DFT results

* Ga2SiGeO6 [P31m]: SevenNet-0 (machine-learned potential) atomic volume 12.6 Å³ per atom
* Ta2Ni12AlGa [I4/mmm]: PBEsol atomic volume 11.4 Å³ per atom